Compound, Space group, System, Functional, Remark, Result
zinc pyroarsenate (Zn2As2O7), C2/c, T = 300 K, DFT (r2SCAN), -, a-axis lattice thermal conductivity 1.9 W/(m K); κL along b 2.5 W/(m K); lattice part of the thermal conductivity along c 2.9 W/(m K)
ordered Mg0.6Hg0.4Se, I-4m2, positive charge carriers (holes), r²SCAN+SOC, "The undoped crystal's own electrons and holes change the coefficient by 10 μV/K or more up to 10¹⁸ per cm³ at 900 K, and the second set's often at heavier doping and lower temperature too. Those values hang on the gap, and on giving electrons and holes the same relaxation time. r2SCAN usually makes a gap too narrow. HSE06 gives these bands a gap of 1.35 eV", "S (900 K, doping 1e+18 cm⁻³) 584 μV/K; S (900 K, doping 1e+19 cm⁻³) 493 μV/K; S (900 K, doping 1e+20 cm⁻³) 298 μV/K; S (900 K, doping 1e+21 cm⁻³) 110 μV/K"